{"formula": "amorphous SiO₂ with a surface Si-CH₃ density of 4.1 nm⁻²", "case": "etch step (*O)3Si(CH3) + HF(g) + H2O(g) → (*O)2SiF(CH3) + *OH + H2O(g) (HF breaking the Si-O back bond, with H2O as the proton's relay), at the Si that starts bonded to O at 1.62, O at 1.64, O at 1.67 and C at 1.85 Å, whose 1.62 Å bond breaks, 1.45 nm² cell", "xc": "transition-state theory on HSE06-D3(BJ)//r2SCAN+rVV10", "remark": "r2SCAN+rVV10 missed its lab check on barriers; may include the release of crowding strain; one patch of a glass that a learned potential made; one site of one small amorphous model", "log10 of the rate constant of crossing the barrier in s⁻¹ (from the adsorbed state, 25 °C)": -5.7, "log10 of the rate constant of crossing the barrier in s⁻¹ (from the adsorbed state, 250 °C)": 1.3, "log10 of the rate constant of crossing the barrier in s⁻¹ (from the adsorbed state, 600 °C)": 5.0}
{"formula": "gaseous TiCl4(PMe3)⁻", "case": "doublet, anion of: tetrachloro(trimethylphosphine)titanium", "xc": "ωB97X-D3(BJ)", "Hirshfeld spin population on the trimethylphosphine ligand": 0.02}
{"formula": "TiF₄* → TiF₃* + F* on N/Ti-terminated TiN(100)", "xc": "RPBE//rev-vdW-DF2", "activation barrier from the adsorbed reactant [eV]": 1.87, "energy of the transition state relative to the gas-phase reactant [eV]": 0.23}
{"formula": "wurtzite aluminium nitride", "sg": "No. 186", "case": "Br replacing N, charge +2, no free-carrier scattering, 1e20 defects/cm³", "xc": "r2SCAN + T-matrix and Boltzmann transport", "remark": "this method missed its lab check on dopants that give free carriers; the defect's scattering is probably a little low", "mean phonon-defect scattering rate from the force-constant change alone (2 THz) [ns⁻¹]": 0.18, "mean phonon-defect scattering rate from the force-constant change alone (3 THz) [ns⁻¹]": 1.2, "mean phonon-defect scattering rate from the force-constant change alone (4 THz) [ns⁻¹]": 5.0, "mean phonon-defect scattering rate from the force-constant change alone (6 THz) [ns⁻¹]": 140, "mean phonon-defect scattering rate from the force-constant change alone (8 THz) [ns⁻¹]": 140, "mean phonon-defect scattering rate from the force-constant change alone (12 THz) [ns⁻¹]": 140}
{"formula": "scission of Al(CH₃)₂ClF* into Al(CH₃)₂Cl* and F* on γ-TiAl(110) terminated by Al", "xc": "RPBE//rev-vdW-DF2", "activation barrier from the adsorbed reactant [eV]": 1.28}
{"formula": "bixbyite diindium trioxide", "case": "Cu replacing In, on the In site with 6 O neighbours at a mean 2.18 Å, net spin 2 μB at charge 0 and 1 μB at charge -1, in a metastable form at charge -1", "xc": "HSE", "remark": "such values missed their lab check", "relaxation energy (charge 0, from the geometry of charge -1) [eV]": 0.92, "Huang Rhys factor (charge 0, from the geometry of charge -1)": 23, "effective phonon energy (charge 0, along the 0/-1 configuration coordinate) [meV]": 36, "relaxation energy (charge -1, from the geometry of charge 0) [eV]": 0.95, "Huang Rhys factor (charge -1, from the geometry of charge 0)": 28, "effective phonon energy (charge -1, along the 0/-1 configuration coordinate) [meV]": 30}
{"formula": "the reactant complex of the gas-phase oxidative addition Ni(PF3)3 + H2O → NiH(OH)(PF3)3", "case": "singlet", "xc": "ωB97X-D3(BJ)", "O-H distance (bond that the reaction breaks) [Å]": 0.97, "O-H Mayer bond order (bond that the reaction breaks)": 0.97, "Ni-O distance (bond that the reaction forms) [Å]": 2.16, "Ni-O Mayer bond order (bond that the reaction forms)": 0.25, "Ni-H distance (bond that the reaction forms) [Å]": 2.66, "Ni-H Mayer bond order (bond that the reaction forms)": 0.00}
{"formula": "4H-carborundum", "case": "Ga replacing Si, 4H polytype, hexagonal (h) Si site, charge -1, no free-carrier scattering, 1e20 defects/cm³", "xc": "HSE06 (partly with r2SCAN force constants) + T-matrix and Boltzmann transport", "remark": "the same calculation in r2SCAN missed its lab check on dopants that give free carriers; the defect's scattering is probably a little low; from a small supercell, whose images affect the defect strongly", "mean phonon-defect scattering rate from the force-constant change alone (2 THz) [ns⁻¹]": 0.0096, "mean phonon-defect scattering rate from the force-constant change alone (3 THz) [ns⁻¹]": 0.051, "mean phonon-defect scattering rate from the force-constant change alone (4 THz) [ns⁻¹]": 0.19, "mean phonon-defect scattering rate from the force-constant change alone (6 THz) [ns⁻¹]": 2.1, "mean phonon-defect scattering rate from the force-constant change alone (8 THz) [ns⁻¹]": 24, "mean phonon-defect scattering rate from the force-constant change alone (12 THz) [ns⁻¹]": 31}
{"formula": "bare amorphous InGaZnO₄ substrate", "case": "surface In atom (bonded to 3 O, and to C of the adsorbate; 0.6 Å below the adsorbate-free surface's top heavy atom) beside reacted AlMe3 (split into C2H6Al (on O and Zn) and CH3 (on In)), coverage 0.86 per nm²", "xc": "PBEsol ΔSCF on r2SCAN+rVV10 geometries", "remark": "its lab check passed, but had no case like this; one small patch, and a learned potential made the glass; other products may be lower", "core-level In 3d5/2 binding-energy shift (relative to the substrate's own line) [eV]": -0.20}
{"formula": "pristine Ru(0001)", "case": "RuO4 adsorbed on a full inhibitor layer of hexafluoroacetylacetone (enol) (bound by Hhfac → C5HO2F6* + ½ H2; 2.5 per nm²), less one molecule per cell,, 1.57 nm² cell", "xc": "r2SCAN+rVV10", "shortest distance from the molecule's O to the surface's Ru [Å]": 1.87, "height of the precursor's Ru above the undisturbed layer's top heavy atom [Å]": -1.8, "net Bader charge of the adsorbed molecule [e]": -1.29}
{"formula": "one Ag atom on a free-standing InSe monolayer missing one Se atom from its upper face", "xc": "rev-vdW-DF2 on r2SCAN+rVV10 geometries", "remark": "not checked against measurements", "barrier to pass through the sheet from where it lands (from above) [eV]": 1.24, "barrier to pass through the sheet from where it lands (from below) [eV]": 0.66}
{"formula": "CoSi2", "sg": "Fm-3m", "case": "(331) surface, outer planes as cut: Si/Co/Si/Si at depths of 0.0/0.3/0.6/1.2 Å", "xc": "rev-vdW-DF2", "remark": "not checked against measurements", "surface energy [J/m2]": 1.84}
{"formula": "post-reactive complex in the gas-phase reaction of PtCl₂(CO)₂ with HCOOH to give Pt(HCOO)Cl(CO)₂ and HCl", "case": "singlet", "xc": "PW6B95-D3(BJ)//ωB97X-D3(BJ)", "remark": "not checked against measurements", "enthalpy at 298 K relative to the separated reactants [kJ/mol]": 16.2}
{"formula": "shorted capacitor of polar (Pca21) Hf0.5Zr0.5O2 (001) on W(110) and under Mo(110)", "case": "8 cation planes thick, ordered alloy, bcc W and bcc Mo strained to fit the film, abrupt single-domain model, polarization counted from cubic fluorite, polarized toward the top interface, planes counted from the interface that the polarization points away from", "xc": "r2SCAN+rVV10", "remark": "not checked against measurements", "density of states at the Fermi level in cation plane 1 [per eV per cation]": 0.11, "density of states at the Fermi level in cation plane 2 [per eV per cation]": 0.0064, "density of states at the Fermi level in cation plane 3 [per eV per cation]": 0.00034, "density of states at the Fermi level in cation plane 4 [per eV per cation]": 2.9e-05, "density of states at the Fermi level in cation plane 5 [per eV per cation]": 4.7e-05, "density of states at the Fermi level in cation plane 6 [per eV per cation]": 0.00057}
{"formula": "CsCl-type MgAg", "xc": "RPBE", "remark": "not checked against measurements", "ballistic conductance per area (across the (001) plane) [×10¹⁵ S/m²]": 0.776, "ballistic conductance per area (across the (110) plane) [×10¹⁵ S/m²]": 0.777, "ballistic conductance per area (across the (111) plane) [×10¹⁵ S/m²]": 0.826, "ballistic conductance per area (mean over all planes) [×10¹⁵ S/m²]": 0.791}
{"formula": "pristine Mo(110)", "case": "reaction [S]* + Mo(CO)6 → [S]Mo(CO)5* + CO at a full inhibitor layer of benzenethiol (bound by PhSH → C6H5* + S* + ½ H2; 2.0 per nm²), 1.54 nm² cell, gas at 10 Pa", "xc": "transition-state theory on optB88-vdW//r2SCAN+rVV10", "remark": "not checked against measurements; an unconfirmed saddle; with estimated vibrations", "log10 of the net rate per site in s⁻¹, ignoring competing reactions (150 °C)": -3.5, "log10 of the net rate per site in s⁻¹, ignoring competing reactions (250 °C)": -3.5, "log10 of the net rate per site in s⁻¹, ignoring competing reactions (350 °C)": -3.5}
{"formula": "aqueous half-reaction [V(OH)(H2O)5]²⁺ + e⁻ ⇌ [V(OH)(H2O)5]⁺", "xc": "PBE0-D3(BJ)/SMD//B3LYP-D4 with no outer waters and a literature proton hydration energy", "remark": "the same calculation in ωB97M-V/SMD missed its lab check; the method's mean absolute error on like measurements is 0.38 V", "standard reduction potential vs SHE [V]": -0.51}
{"formula": "an O vacancy in amorphous In-Zn oxide (In:Zn = 1:3)", "case": "153-atom sample no. 3", "xc": "HSE06 (relaxed in HSE06) + transition-state theory with r2SCAN prefactors", "remark": "a learned potential made the glass; not checked against measurements; the highest saddle's energy is only estimated", "log10 of the defect's diffusivity in cm²/s (charge +2, at 100 °C)": -23.6, "log10 of the defect's diffusivity in cm²/s (charge +2, at 200 °C)": -18.9, "log10 of the defect's diffusivity in cm²/s (charge +2, at 300 °C)": -15.8, "log10 of the defect's diffusivity in cm²/s (charge +2, at 400 °C)": -13.6}
{"formula": "H loss from NH₂* to give NH* and H* on the N-terminated (101̄1) facet of epsilon-TaN", "xc": "rev-vdW-DF2", "remark": "this method missed its lab check", "activation barrier from the adsorbed reactant [eV]": 1.00}
{"formula": "SiClF₃ on Si-terminated tetragonal MoSi₂(112)", "xc": "detailed balance with unit sticking on optB88-vdW//rev-vdW-DF2", "remark": "the same calculation in rev-vdW-DF2 missed its lab check on binding energies", "log10 of the desorption rate constant in s⁻¹ (200 °C)": 12.4, "log10 of the desorption rate constant in s⁻¹ (300 °C)": 12.8, "log10 of the desorption rate constant in s⁻¹ (400 °C)": 13.1}
{"formula": "amorphous oxide with a metal composition of In:Ga:Zn = 2:1:3", "case": "Zn atom (bonded to 4 O; 3.91 Å from the defect) at an O vacancy (charge 0; the missing O was bonded to 1 In, 2 Ga and 1 Zn; nearest metals Ga at 1.5 Å, In at 1.9 Å, Zn at 2.0 Å, Ga at 2.4 Å and In at 3.2 Å)", "xc": "HSE06 on r2SCAN geometries", "remark": "such values missed their lab check; a learned potential made the glass", "quadrupole coupling C_Q of ⁶⁷Zn [MHz]": -31.1}
{"formula": "gaseous (diisopropylamino)silane (SiH3(NiPr2))", "case": "C atom (bonded to H, N and 2 C; one of 2 alike), isolated molecule", "xc": "r2SCAN on r2SCAN+rVV10 geometries", "Bader charge of C (ground state) [e]": 0.43, "Bader charge of C (with the core hole, counting its charge) [e]": -0.72, "range of the initial-state C 1s shifts over the like atoms (highest less lowest) [eV]": 0.08}
{"formula": "β-gallium sesquioxide", "sg": "No. 12", "case": "C interstitial defect, with the pure elements as reservoirs", "xc": "rev-vdW-DF2 with HSE06 band edges", "remark": "a lower state may be missing; an unsure finite-size correction; not checked against measurements", "formation energy with Fermi level in mid gap [eV]": 2.62, "most stable charge with Fermi level in mid gap [e]": 4}
{"formula": "zinc-blende InAs", "sg": "F-43m", "case": "Se on As's site, charge +1, no free-carrier scattering, 1e20 defects/cm³", "xc": "HSE06 (partly with r2SCAN force constants) + T-matrix and Boltzmann transport", "remark": "the same calculation in r2SCAN missed its lab check on dopants that give free carriers; the defect's scattering is probably a little low", "lattice thermal conductivity at 300 K (free paths limited by boundaries to 20 nm) [W/(m K)]": 3.27, "lattice thermal conductivity at 300 K (free paths limited by boundaries to 100 nm) [W/(m K)]": 7.35, "lattice thermal conductivity at 300 K (free paths limited by boundaries to 1000 nm) [W/(m K)]": 15.4}
{"formula": "platinum", "sg": "No. 225", "case": "unsupported (110) film with a thickness of 3.05 nm, made, 22 atomic layers, 300 K, current along [1-10]", "xc": "GGA-PBEsol", "remark": "not checked against measurements", "ballistic conductance per width [G₀/nm]": 75.0, "ballistic conductance per cross-sectional area [×10¹⁵ S/m²]": 1.91, "ratio to the bulk's ballistic conductance per area": 0.892, "ratio to the bulk's conductivity (at the same constant relaxation time)": 0.764}
{"formula": "aqueous SiF3-OSi(OSiH3)3", "case": "before any attack on the bond shown by the dash", "xc": "B3LYP-D4/C-PCM", "Si-O distance (bond to the leaving group) [Å]": 1.575}
{"formula": "gas-phase dissociation MoCpMe → MoMe + Cp", "xc": "r2SCAN-D4//ωB97X-D3(BJ)", "remark": "not checked against measurements", "bond dissociation energy at 0 K [eV]": 2.97}
{"formula": "Sc_Al–V_N pair at the 180° (213̄0) DW in wurtzite-phase AlN", "case": "an IDB* with a kink every 2½ cells, whose step moves those kinks, charge +1, defect at (0.333, 0.667, 0) and (0.333, 0.667, 0.5) of the non-polar parent's cell, one defect per 82 Å² of wall", "xc": "LDA on r2SCAN+rVV10 geometries", "remark": "not checked against measurements", "barrier for the same area of wall without the defect [eV]": 0.976}
{"formula": "solid Mo(C6H9N2O)2O2 (C6H9N2O has SMILES CC(C)([O-])n1cccn1)", "case": "molecular crystal, space group Cc, 2 formula units per primitive cell", "xc": "rev-vdW-DF2", "remark": "this method missed its lab check on differences between like compounds; this functional's sublimation energies depend on the pseudopotentials", "static sublimation energy (no vibrations) [kJ/mol]": 154.2, "sublimation enthalpy at 298 K (estimated as the static energy minus 2RT) [kJ/mol]": 149.2, "energy to separate the crystal into unrelaxed molecules [kJ/mol]": 165.0, "energy change of a free molecule on relaxing from its shape in the crystal [kJ/mol]": -10.8}
{"formula": "amorphous oxide with a metal composition of In:Ga:Zn = 3:1:1", "case": "O atom (bonded to 2 In and 1 Ga; 2.69 Å from the defect) at interstitial H (charge +1; as a hydroxyl; nearest metals Zn at 2.4 Å, In at 2.6 Å, Ga at 2.7 Å, In at 3.1 Å and In at 3.1 Å)", "xc": "LAK on r2SCAN geometries", "remark": "such values missed their lab check; a learned potential made the glass; the sign means little, as η is near 1", "quadrupole coupling C_Q of ¹⁷O [MHz]": -4.45}
{"formula": "tetragonal (P42/nmc) HfO2 with Gd on 12.5% of the cation sites and compensating vacancies on 3.12% of the O sites", "case": "clamped to the polar phase's (001) plane at +2% biaxial strain, in its own lowest orientation, one quasi-random Hf28Gd4O62 cell", "xc": "r2SCAN+rVV10", "remark": "the tetragonal cell is distorted, and is tetragonal only on average", "mean Born effective charge of Gd [e]": 3.95, "mean Born effective charge of Hf [e]": 5.09, "mean Born effective charge of O [e]": -2.55}
{"formula": "β-Si3N4(0001) with 6.0 NH2 and 6.0 NH per nm²", "case": "band of the twist of NH2 bonded to two Si (mixed with the Mo-N stretch of N bonded to Mo and Si; one mode per cell) at the reacting site before the step N-MoF5* + NH3 → N-MoF4(NH2)* + HF (earlier: MoF6 binds at N-H and loses F as HF; one surface proton had also moved), 1.5 nm² cell", "xc": "r2SCAN+rVV10", "remark": "such values missed their lab check in r2SCAN+rVV10", "harmonic wavenumber [cm-1]": 1151}